DFT results

formula, space group, theory, result
Pb2TeO6, P-31c, r2SCAN, splitting of the top two valence bands 0.82 eV
Li2ZnSn, Fm-3m, r2SCAN, ε1 at 633 nm -17; Im(ε) at 633 nm 55